## Hf2CoCu3Al2 (P3m1), nickel replacing copper (next to 3 Al, 3 Co, 1 Cu and 4 Hf), on 1 of 12 sublattice sites
r2SCAN results
energy of substitution: -0.65 eV

## LaPdZnGe2 (I-4m2), indium replacing zinc, on 1 of 5 sublattice sites
optPBE-vdW results
energy of substitution: 0.64 eV

## D022 TaPd3 (I4/mmm), cadmium replacing palladium (site 2 of 2), on 1 of 27 sublattice sites
PET-OMAD-S (machine-learned potential) results
energy of substitution: 1.27 eV

## MgHf4InC2 (P-6m2), tin replacing indium, on 1 of 4 sublattice sites
PBEsol results
energy of substitution: -0.48 eV

## tetragonal scheelite BiVO4, phosphorus replacing bismuth, on 1 of 4 sublattice sites
PBEsol results
energy of substitution: 0.76 eV

## calcium titanate-type MgAl2O4, cobalt replacing magnesium, on 1 of 6 sublattice sites
LDA results
remark: doubtful: it includes the strain energy of another functional's geometry
energy of substitution: 4.74 eV

## ScBi2SbTe6 (Pm), arsenic replacing tellurium (site 1 of 6), on 1 of 24 sublattice sites
rVV10 results
remark: doubtful
energy of substitution: 0.97 eV

## orthorhombic SrSnO3 (Pnma), calcium replacing strontium, on 1 of 8 sublattice sites
PBEsol+D3 results
remark: doubtful: it includes the strain energy of another functional's geometry
energy of substitution: 0.13 eV

## Ti8C3N2 (C2/m), lead replacing titanium (next to 3 C and 1 N), on 1 of 16 sublattice sites
r2SCAN results
energy of substitution: 5.58 eV

## Na2AgSbBr6 (R3), I substituting for Br (site 1 of 2), 1 in 24
MACE-MPA-0 (machine-learned potential) results
energy of substitution: 0.47 eV

## Mn2Co21B6 (Fm-3m), nickel replacing cobalt (3-fold site), on 1 of 21 sublattice sites
SOGGA11 results
remark: doubtful: it includes the strain energy of another functional's geometry
energy of substitution: 0.00 eV

## GaAl5P5As (Pm), silicon replacing phosphorus (site 1 of 5), on 1 of 10 sublattice sites
MACE-MPA-0 (machine-learned potential) results
energy of substitution: 2.01 eV

## Mo3SnS4Se4 (P3m1), phosphorus replacing sulfur (site 2 of 4), on 1 of 12 sublattice sites
HSE06 results
remark: doubtful: it includes the strain energy of another functional's geometry
energy of substitution: 1.48 eV

## Ag3PSe4 (Pmn21), aluminum replacing phosphorus, on 1 of 4 sublattice sites
optB86b-vdW results
remark: doubtful: it includes the strain energy of another functional's geometry
energy of substitution: -1.31 eV

## Hf4AuGaN2 (P-6m2), Al substituting for Ga, 1 in 4
PBEsol results
energy of substitution: 0.29 eV

## Y2AuIn8 (Cmmm), lanthanum replacing yttrium, on 1 of 6 sublattice sites
PBEsol results
energy of substitution: -0.28 eV

## monoclinic fergusonite LuNbO4, lanthanum replacing lutetium, on 1 of 4 sublattice sites
PBEsol results
energy of substitution: 0.28 eV

## InGa5Sb6 (P-4m2), cadmium replacing gallium (site 3 of 3), on 1 of 10 sublattice sites
LDA results
remark: doubtful: it includes the strain energy of another functional's geometry
energy of substitution: 0.67 eV

## TiCoNiZn (I-4m2), copper replacing cobalt, on 1 of 8 sublattice sites
HSE06 results
energy of substitution: 0.16 eV

## Ba3V2O8 (R-3m), hafnium replacing vanadium, on 1 of 4 sublattice sites
HSE06 results
remark: doubtful: it includes the strain energy of another functional's geometry
energy of substitution: 2.49 eV

## PdSe2 (Pbca), ruthenium replacing palladium, on 1 of 8 sublattice sites
r2SCAN results
energy of substitution: -0.45 eV

## NbGe2 (P3212), Mn substituting for Nb, 1 in 9
PBEsol results
energy of substitution: 1.81 eV

## In2GaP3 (Pmm2), germanium replacing phosphorus (site 4 of 4), on 1 of 12 sublattice sites
r2SCAN results
energy of substitution: 1.69 eV

## X1-Lu2SiO5, germanium replacing silicon, on 1 of 4 sublattice sites
PBEsol results
energy of substitution: 3.54 eV